The (100) surface of Zr2Co2Al (Immm) (6.0 Å film) was studied in r2SCAN, where its density of states N(E) averaged over approximately EF ± 0.2 eV equals 0.953 states/eV per atom.